## clean (101)-oriented anatase-type TiO2 surface, surface Ti atom (bonded to 5 O, and to F of the adsorbate; 0.8 Å below the adsorbate-free surface's top heavy atom) beside intact adsorbed HF, surface coverage 0.86 nm⁻²
r²SCAN+rVV10 results
shortest bond length Ti-O: 1.82 Å
longest bond length Ti-O: 2.05 Å
bond length Ti-F (to the adsorbate): 2.38 Å

## amorphous Ta2O5 with 4.7 OH per nm², Ti atom (in C9H21O3Ti; bonded to 3 O, and to 3 O of the surface) of the adsorbed product of the step O-H* + Ti(OiPr)4 → O-Ti(OiPr)3* + iPrOH, coverage 0.79 per nm²
r²SCAN+rVV10 results
remark: one small patch, and a learned potential made the glass; the surface is metastable, as it has a lower form; the product may have lower forms
shortest bond length Ti-O: 1.82 Å
longest bond length Ti-O: 1.85 Å
shortest bond length Ti-O (to the surface): 2.13 Å
longest bond length Ti-O (to the surface): 2.23 Å
height above the adsorbate-free surface's top heavy atom: -0.5 Å